Simulation summary

dried amorphous SiO2, with strained, exposed Si and 1.4 free OH per nm², C atom (bonded to H and 2 C; one of 4 alike) of intact adsorbed benzotriazole, coverage 0.69 per nm² by r2SCAN ΔSCF on r2SCAN+rVV10 geometries (remark: its lab check passed, but had no case like this; one small patch, and a learned potential made the glass; the surface is metastable, as it has a lower form) => C 1s binding energy (referenced to the vacuum level of the adsorbate-free surface, calibrated to one measured line) 291.37 eV
hydroxylated m-HfO2(-111) with terminal and bridging OH coverages of 2.3 and 2.3 nm⁻², C atom (bonded to 3 H and C; 1.6 Å above the adsorbate-free surface's top heavy atom) of intact adsorbed ZnEt2, surface coverage 0.76 nm⁻² by PBEsol ΔSCF on r2SCAN+rVV10 geometries (remark: its lab check passed, but had no case like this) => C 1s binding energy (referenced to the vacuum level of the adsorbate-free surface, calibrated to one measured line) 289.48 eV
0.5 ML O(3-fold hollow)/Mo(110)-(2×1), C atom (in C6H18N3Ti; bonded to 3 H and N; one of 6 alike) of the adsorbed product of the step Ti(NMe2)4 → Ti(NMe2)3* + NMe2*, surface coverage 0.89 nm⁻² by r2SCAN ΔSCF on r2SCAN+rVV10 geometries (remark: its lab check passed, but had no case like this; the product may have lower forms) => carbon 1s electron binding energy below the Fermi level after calibration against a single experimental peak 285.38 eV
pristine Ru(0001), C atom (in C2H5; bonded to 2 H and C, and to 3 Ru of the surface) of reacted GaEt3 (split into C2H5Ga (on Ru) and 2 × C2H5 (on Ru)), surface coverage 0.99 nm⁻² by PBEsol ΔSCF on r2SCAN+rVV10 geometries (remark: its lab check passed, but had no case like this; other products may be lower) => carbon 1s electron binding energy below the Fermi level after calibration against a single experimental peak 284.61 eV